crystal  symmetry  theory  result
monoclinic AgAuBr$_{2}$Cl$_{2}$  C2/c, No. 15  DFT-HSE06  theoretical energy band gap 1.57 eV
tetragonal Na$_{4}$SiSe$_{4}$  P-42$_{1}$c, No. 114  DFT-PBE  net spin moment 0.00 μ_B/atom
GaAl2CrO6  Cmc21  r²SCAN+U  formation energy from the elements -2.78 eV/atom
rhombohedral MnCu$_{4}$Sb$_{2}$  R-3m, No. 166  r²SCAN+rVV10  formation energy from the elements 0.06 eV/atom
tetragonal K$_{2}$Tl$_{2}$Ni$_{3}$Cl$_{10}$  I4/mmm, No. 139  r²SCAN+U  maximum local magnetic moment 1.65 μB; μ_0M_s 0.00 T; lowest energy among non-FM spin configurations, referenced to FM -115 meV per magnetic atom
rhombohedral LuYN$_{2}$  R-3m, No. 166  HSEsol  theoretical energy band gap 0.85 eV
Lu2Mn3Ru  P63/mmc  DFT-r2SCAN  V/N 17.6 Å³ per atom
NaLi3SrP2  R3m  DFT-HSE06  theoretical energy band gap 1.74 eV
rhombohedral LuBN$_{2}$  R-3c, No. 167  r²SCAN+rVV10  V/N 10.4 Å³ per atom
cubic MnFeCoRh  F-43m, No. 216  DFT-r2SCAN  maximum local magnetic moment 3.56 μB; μ_0M_s 2.07 T; magnitude of the spin polarization at the Fermi level 56 %; lowest energy among non-FM spin configurations, referenced to FM 131 meV per magnetic atom
Li4Mg3Hg  R3m  DFT-r2SCAN  V/N 19.1 Å³ per atom
montroydite (HgO)  Pnma, No. 62  r²SCAN+rVV10  net spin moment 0.00 μ_B/atom